HSEsol predicts that AgBiO2 (P63/mmc) has a calculated Eg of 1.62 eV.